Simulation summary

When LiMgAsO<sub>4</sub> (space group Pnma, #62) is calculated with DFT (r2SCAN), the shortest As–O distance is 1.67 Å, the shortest Mg–O distance is 2.05 Å and the shortest Li–O distance is 2.10 Å.

We ran DFT (r2SCAN) on Y<sub>6</sub>N<sub>5</sub> (space group C2/m, #12) and found that its shortest Y–N distance is 2.35 Å.

When beta-tungsten hexachloride is calculated with r²SCAN+rVV10, the shortest W–Cl distance is 2.29 Å.

We ran DFT (r2SCAN) on Mg<sub>2</sub>ZnWO<sub>6</sub> (space group R3, #146) and found that its shortest W–O distance is 1.85 Å, its shortest Zn–O distance is 1.94 Å and its shortest Mg–O distance is 2.01 Å.

We ran DFT (r2SCAN) on BaLaGa<sub>3</sub>O<sub>7</sub> (space group Cmm2, #35) and found that its shortest Ga–O distance is 1.80 Å, its shortest La–O distance is 2.35 Å and its shortest Ba–O distance is 2.70 Å.

When Ba3FeN3 (space group P63/m) is calculated with DFT (r2SCAN), the shortest Fe–N distance is 1.72 Å and the shortest Ba–N distance is 2.83 Å.

We ran DFT (r2SCAN) on La<sub>2</sub>BiInO<sub>7</sub> (space group Imma, #74) and found that its shortest Bi–O distance is 2.09 Å, its shortest In–O distance is 2.16 Å and its shortest La–O distance is 2.34 Å.

When MgB<sub>2</sub>C<sub>2</sub> (space group Pnnm, #58) is calculated with DFT (r2SCAN), the shortest B–C distance is 1.57 Å and the shortest Mg–C distance is 2.32 Å.